ordered InAs0.5P0.25Sb0.25 (space group P-42m) | GGA-PBEsol | G_Hill 24.82 GPa | Hill Young's modulus E_H 64.54 GPa | highest phonon frequency at q = 0 for the cell used in the calculation 284.3 cm^-1 | formation energy referenced to the P-43m phases of In4P3Sb and In4As3Sb 1.926 meV/atom | Hill-averaged Poisson ratio 0.300 | theoretical Vickers hardness (H_v, empirical model) 3.748 GPa
AgAu2Pd (space group P2/m) | EAM (force field) | G_Hill 36.37 GPa | Hill Young's modulus E_H 101.5 GPa
Sn3S4Se2 (space group P-3m1) | MACE-MPA-0+D3(BJ) (machine-learned potential) | G_Hill 21.54 GPa | Hill Young's modulus E_H 53.81 GPa | second-order elastic constant C11 118.9 GPa | second-order elastic constant C12 40.17 GPa | second-order elastic constant C13 10.51 GPa | second-order elastic constant C33 33.59 GPa
ordered SnS1.5Te0.25Se0.25 (space group R3m) | GGA-PBE | G_Hill 21.58 GPa | Hill Young's modulus E_H 53.59 GPa | highest phonon frequency at q = 0 for the cell used in the calculation 286.3 cm^-1 | Hill-averaged Poisson ratio 0.242 | v_L (polycrystal) 3.736 km/s | polycrystalline shear wave velocity 2.180 km/s
MgZnSnO4 (space group Imma) | GGA-PBE | G_Hill 56.26 GPa | Hill Young's modulus E_H 149.4 GPa | highest phonon frequency at q = 0 for the cell used in the calculation 664.8 cm^-1 | formation energy referenced to the Fd-3m phases of Zn2SnO4 and Mg2SnO4 -1.797 meV/atom | Hill-averaged Poisson ratio 0.328 | v_L (polycrystal) 6.338 km/s
ordered Ta0.25Nb0.75Ru (space group Cmmm) | PET-MAD-S 1.6 (machine-learned potential) | G_Hill 65.20 GPa | Hill Young's modulus E_H 176.9 GPa
ordered Cd0.5Zn0.5Cl2 (space group P2/m) | PET-OMat-S+D3(BJ) (machine-learned potential) | G_Hill 10.03 GPa | Hill Young's modulus E_H 26.18 GPa
WMoS2Se2 (space group Pm) | SevenNet-l3i5+D3(BJ) (machine-learned potential) | G_Hill 22.49 GPa | Hill Young's modulus E_H 59.41 GPa | Hill-averaged Poisson ratio 0.321
ordered PtSi0.5Ge0.5 (space group Pmc21) | MACE-MPA-0 (machine-learned potential) | G_Hill 52.47 GPa | Hill Young's modulus E_H 142.4 GPa | highest phonon frequency at q = 0 for the cell used in the calculation 357.6 cm^-1 | formation energy referenced to the Pnma phases of PtSi and PtGe 19.21 meV/atom
HfZrGeTiO8 (space group I-4) | MACE-MPA-0+D3(BJ) (machine-learned potential) | G_Hill 83.40 GPa | Hill Young's modulus E_H 222.7 GPa | second-order elastic constant C11 407.3 GPa | second-order elastic constant C12 127.6 GPa | second-order elastic constant C13 138.2 GPa | second-order elastic constant C33 403.1 GPa
ordered Sn0.25Ge0.25Si0.5O2 (space group P1) | SevenNet-0 (machine-learned potential) | G_Hill 22.94 GPa | Hill Young's modulus E_H 57.34 GPa | highest phonon frequency at q = 0 for the cell used in the calculation 1019 cm^-1 | formation energy referenced to the C2 phases of GeSiO4 and SnSiO4 -1.417 meV/atom | Hill-averaged Poisson ratio 0.249 | v_L (polycrystal) 4.843 km/s
ordered Hf0.5Zr0.25Ti0.25NBr (space group Fmm2) | PBE+D3(BJ) | G_Hill 30.21 GPa | Hill Young's modulus E_H 73.25 GPa | highest phonon frequency at q = 0 for the cell used in the calculation 805.8 cm^-1 | formation energy referenced to the Pmm2 phases of HfZrN2Br2 and HfTiN2Br2 -0.225 meV/atom | Hill-averaged Poisson ratio 0.212